[HSE with spin-orbit coupling, exact exchange interpolated by composition] strained GaSb with ε = +1.4%: min(E_X, E_L) − E_Γ = 0.250 eV